Calculated properties

TiWO5(100) surface (Pmn21), 5.7 Å film by GGA-PBEsol → surface energy σ 0.66 J/m²
Sn2Si4C5Ge (Pm), neutral lithium interstitial, 24-atom cell by r²SCAN → largest displacement magnitude among host-lattice atoms 0.246 Å
SrCo2As2 (I4/mmm), (101) surface, 7.5 Å film by GGA-PBE → workfunction 3.97 eV
ReRu (R-3m) by LDA (VWN) → density of states within about 0.2 eV of the Fermi energy 0.976 states/eV per atom, mean carrier speed at the Fermi energy 5.706 10⁵ m/s